Calculated properties

RhMnHfGe in F-43m, no. 216
functional: PET-OMat-S+D3(BJ) (machine-learned potential)
lowest optical phonon frequency at Γ (imaginary shown as negative): 178.9 cm⁻¹

C$_{10}$H$_{6}$In$_{2}$F$_{4}$N$_{4}$ in C2/m, no. 12
functional: HSE06+D3
remark: doubtful
hole effective mass m$_{h}$* harmonically averaged over directions: 2.976 mₑ